At the r2SCAN on r2SCAN+rVV10 geometries level, a surface Ge atom (bonded to 3 Ge, and to N of the adsorbate; 0.6 Å below the adsorbate-free surface's top heavy atom) beside the adsorbed product of the step Hf(NMe2)3* → Hf(NMe2)2* + NMe2* (earlier: Hf(NMe2)4 dissociates at its bond to NMe2) on bare Ge(100), with buckled dimers (p(2×2)) (coverage 0.78 per nm²) (remark: the product may have lower forms) shows a ground-state Bader charge of Ge of 0.17 e and a final-state Bader charge of Ge, including the core-hole charge of -0.05 e.